Calculations on a (112̄0) slab of RaCd₂P₂ (P3̄m1, trigonal) (film thickness 11.0 Å) with r2SCAN yield an E_vac − E_VBM of 3.84 eV.
With r2SCAN+rVV10+SOC, we obtain for Ta₁₀Ge₇ (P3̄1m, trigonal) (remark: doubtful: it includes the strain energy of another functional's geometry) an E_form of -0.37 eV/atom.
With PET-OMat-S (machine-learned potential), we obtain for a (110) slab of Ti₅Ru₄Ga (P4/mmm, tetragonal) (film thickness 8.7 Å) a surface energy σ of 2.14 J m-2.
Calculations on the (100) surface of V7Co (I4/mmm) (4.1 Å film) with HSE12s yield an E_vac − EF of 4.66 eV.
Calculations on Hf₅TiMo₂N₈ (P2/m, monoclinic) with PET-OMat-S (machine-learned potential) yield an atomic volume of 11.1 A^3/atom.
With HSE06, we obtain for a chromium substitutional on cadmium in wurtzite CdSe (1 out of 18) (remark: doubtful) a calculated widest gap in the density of states around EF of 1.152 eV and a calculated energy gap between occupied and unoccupied states of 1.152 eV. Experiment gives undoped CdSe (P63mc) a band gap of 1.7 eV (bulk).
With LAK, we obtain for NbVO₅ (P1̄, triclinic) (remark: doubtful: it includes the strain energy of another functional's geometry) an energy relative to the composition-weighted average of Nb₂O₅ and V₂O₅ in their C2/c forms of 8.940 meV/atom.
With r2SCAN+SOC, we obtain for Nb2BAs (P63/mmc) a density of states N(E) averaged over approximately EF ± 0.4 eV of 0.281 states/eV per atom.